DFT results

[LC-ωPBE-D3(BJ)/SMD//B3LYP-D4 with no outer waters] aqueous-phase conversion of [Co(H₂O)₆]³⁺ to [Co(C₂H₄NO₂)(H₂O)₄]²⁺ by uptake of C₂H₄NO₂⁻ and loss of 2 H₂O, ligand, in any protonation state: glycinate (remark: the same calculation in ωB97M-V/SMD missed its lab check; the method's mean absolute error on like measurements is 8.8 log units): log10 of the stability constant at 25 °C = 33.2
[r2SCAN-D4/SMD//B3LYP-D4 with 12 explicit outer waters] the aqueous equilibrium [Ru(H2O)6]³⁺ + C3H3NS ⇌ [Ru(C3H3NS)(H2O)5]³⁺ + H2O, ligand, in any protonation state: thiazole (remark: the same calculation in ωB97M-V/SMD missed its lab check; the method's mean absolute error on like measurements is 1.9 log units): log10 of the stability constant at 25 °C = 7.3
[LC-ωPBE-D3(BJ)/SMD//B3LYP-D4 with no outer waters] the aqueous equilibrium [La(H2O)9]³⁺ + C2H6O7P2²⁻ ⇌ [La(C2H6O7P2)(H2O)6]⁺ + 3 H2O, ligand, in any protonation state: 1-hydroxyethane-1,1-diphosphonate (remark: the same calculation in ωB97M-V/SMD missed its lab check; the method's mean absolute error on like measurements is 8.8 log units): log10 of the stability constant at 25 °C = 15.6
[ωB97M-V/SMD//B3LYP-D4 with 12 explicit outer waters] ligand substitution [Co(CH₂N₅)(H₂O)₅]⁺ + CH₂N₅⁻ → [Co(CH₂N₅)₂(H₂O)₄] + H₂O in aqueous solution, ligand, in any protonation state: 5-aminotetrazolate (remark: this method missed its lab check; the method's mean absolute error on like measurements is 1.8 log units): log10 of the stability constant at 25 °C = 0.2, standard Gibbs energy of reaction (Δ_rG°) at 25 °C = -0.9 kJ mol⁻¹
[PBE0-D3(BJ)/SMD//B3LYP-D4 with no outer waters] aqueous equilibrium [TiF6]²⁻ + F⁻ ⇌ [TiF7]³⁻ (remark: the same calculation in ωB97M-V/SMD missed its lab check; the method's mean absolute error on like measurements is 8.8 log units): log10 of the stability constant at 25 °C = -18.9
[ωB97M-V/SMD//B3LYP-D4 with 12 explicit outer waters] the aqueous equilibrium [Sn(H2O)5]²⁺ + C2H8N2 ⇌ [Sn(C2H8N2)(H2O)2]²⁺ + 3 H2O, ligand, in any protonation state: ethylenediamine (remark: this method missed its lab check; the method's mean absolute error on like measurements is 1.8 log units; a structure keeps a stray imaginary mode): log10 of the stability constant at 25 °C = 6.5, standard Gibbs energy of reaction (Δ_rG°) at 25 °C = -37.1 kJ mol⁻¹
[LC-ωPBE-D3(BJ)/SMD//B3LYP-D4 with no outer waters] [Cu(CN)(H₂O)₃](aq) + CN⁻(aq) ⇌ [Cu(CN)₂(H₂O)₂]⁻(aq) + H₂O, ligand, in any protonation state: cyanide (remark: the same calculation in ωB97M-V/SMD missed its lab check; the method's mean absolute error on like measurements is 8.8 log units): log10 of the stability constant at 25 °C = 15.2
[ωB97M-V/SMD//B3LYP-D4 with 12 explicit outer waters plus a DLPNO-CCSD(T) correction found without them] the aqueous equilibrium [GeF3]⁻ + F⁻ ⇌ [GeF4]²⁻ (remark: the same calculation in ωB97M-V/SMD missed its lab check; the method's mean absolute error on like measurements is 2.3 log units): log10 of the stability constant at 25 °C = -6.3
[LC-ωPBE-D3(BJ)/SMD//B3LYP-D4 with no outer waters] complexation equilibrium [Sn(H₂O)₅]²⁺ + C₂O₄²⁻ ⇌ [Sn(C₂O₄)(H₂O)₂] + 3 H₂O in water, ligand, in any protonation state: oxalate (remark: the same calculation in ωB97M-V/SMD missed its lab check; the method's mean absolute error on like measurements is 8.8 log units): log10 of the stability constant at 25 °C = 22.5
[r2SCAN-D4/SMD//B3LYP-D4 with no outer waters] [Cu(H₂O)₆]²⁺ + CN⁻ = [Cu(CN)(H₂O)₄]⁺ + 2 H₂O (aqueous), ligand, in any protonation state: cyanide (remark: the same calculation in ωB97M-V/SMD missed its lab check; the method's mean absolute error on like measurements is 8.8 log units): log10 of the stability constant at 25 °C = 16.8
[ωB97M-V/SMD//B3LYP-D4 with no outer waters] [Cu(C₂H₈N₂)(H₂O)₃]²⁺ + C₂H₈N₂ ⇌ [Cu(C₂H₈N₂)₂(H₂O)₂]²⁺ + H₂O in water, ligand, in any protonation state: ethylenediamine (remark: this method missed its lab check; the method's mean absolute error on like measurements is 8.1 log units): log10 of the stability constant at 25 °C = 15.0, standard Gibbs energy of reaction (Δ_rG°) at 25 °C = -85.5 kJ mol⁻¹
[PBE0-D3(BJ)/SMD//B3LYP-D4 with 12 explicit outer waters] association of [Zn(NH₃)₅]²⁺ and NH₃ yielding [Zn(NH₃)₆]²⁺ in aqueous medium (remark: the same calculation in ωB97M-V/SMD missed its lab check; the method's mean absolute error on like measurements is 2.2 log units): log10 of the stability constant at 25 °C = -2.6